Simulation summary

Compound & Symmetry & Functional & CIELAB lightness L* & CIELAB red-green coordinate a* & CIELAB b* & C* \\
\hline
Fe$_2$NiAl & P4/mmm & DFT (r2SCAN) & 78 & 4 & -2 & 4 \\
Cu$_2$Au$_2$In & C2/m & DFT (r2SCAN) & 83 & 5 & 4 & 6 \\
LaNiCuAl & R3m & DFT (r2SCAN) & 79 & 4 & 5 & 6 \\
MgZrMn4 & F-43m & DFT (r2SCAN) & 80 & 3 & 4 & 5 \\
Y$_3$Ni$_4$Ga$_4$ & Immm & DFT (r2SCAN) & 81 & 0.00 & 8 & 8 \\
L12 Cu3Au & Pm-3m & DFT (r2SCAN) & 84 & 0.00 & 10 & 10 \\
NiInGe & F-43m & DFT (r2SCAN) & 81 & -8 & -9 & 12 \\
HfCu$_2$P$_2$ & P-3m1 & DFT (r2SCAN) & 71 & 0.00 & -3 & 3 \\